Task: estimate the r2SCAN+rVV10 result for Ba6PdP in C2/m, monoclinic.
Answer: compression modulus 12 GPa